| compound | symmetry | theory | result |
|---|---|---|---|
| Re6Fe6AlGa3 | Fmm2 | PET-OMat-S (machine-learned potential) | shear modulus (VRH average) 63.23 GPa; polycrystalline Young's modulus (Hill) 171.2 GPa; maximum phonon frequency at Γ (simulation cell) 381.3 1/cm; Poisson's ratio (Hill) 0.354; longitudinal acoustic velocity (polycrystalline average) 4.653 km s⁻¹; transverse acoustic velocity v_T in polycrystalline form 2.212 km s⁻¹ |
| Si6TaTi2 | C222 | PET-OMat-S (machine-learned potential) | shear modulus (VRH average) 108.8 GPa; polycrystalline Young's modulus (Hill) 263.1 GPa; Poisson's ratio (Hill) 0.210; longitudinal acoustic velocity (polycrystalline average) 7.191 km s⁻¹; transverse acoustic velocity v_T in polycrystalline form 4.359 km s⁻¹; Debye temperature from elastic wave velocities 590.2 K |